Computed values

PBE run on GaSe, ultrathin sheet finished: lattice constant a = 3.819 Å, height between the outermost atoms = 4.836 Å